## a-SiO$_2$ (4.1 OH/nm²), band of the O-H stretch of OH bonded to Si (2 modes per cell) at the reacting site before the step O-H* + SiMe3Cl → O-SiMe2Cl* + CH4, simulation cell of 1.5 nm²
r2SCAN+rVV10 results
remark: such values missed their lab check in r2SCAN+rVV10; one small patch, and a learned potential made the glass
intensity-weighted centroid of the harmonic frequencies: 3842 cm-1
ν$_{anh}$ (Morse estimate): 3657 cm-1
vibrational wavenumber in the harmonic approximation with hydrogen exchanged for deuterium: 2798 cm-1